Computed values

At the revTPSS level, MoSi₆W₂ [C222] shows a calculated E_gap of 0.00 eV.
According to mBJ+SOC, Ba₃Si₂ [P4₃2₁2] has a calculated E_gap of 0.62 eV.
At the DFT-LDA level, SnGeSi2O8 [Pm] (-1% biaxial strain in the (010) plane) shows a calculated E_gap of 2.79 eV.
At the r2SCAN+rVV10 level, Al₅As₄Sb [I-4m2] (biaxially strained by -0.5% in the (001) plane) shows a calculated E_gap of 1.40 eV.
At the HSE06@PBE level, cubic barium chloride [Fm-3m] shows a calculated E_gap of 6.71 eV.
At the optB88-vdW level, AlGa₃P₂Sb₂ [P3m1] shows a calculated E_gap of 0.00 eV.
At the DFT (PBE) level, SO3 [R-3c] shows a calculated E_gap of 1.51 eV.
According to DFT (PBEsol), aluminum nitride (AlN) has a calculated E_gap of 3.98 eV. In the lab, it shows a band gap of 6.02 eV.
At the DFT (PBEsol) level, Sr2TiSnO6 [I4/m] (at 6 GPa) shows a calculated E_gap of 3.07 eV.
At the PBE0 level, Mg₂SSe [P-4m2] ([001] axis strained uniaxially by +0.8%) shows a calculated E_gap of 4.50 eV.
At the PBE0 level, ScAsO4 [I-4] (on the lattice of ScPO4) shows a calculated E_gap of 7.20 eV.
According to DFT (PBE), MoRuN2 [Pnnm] has a calculated E_gap of 0.00 eV.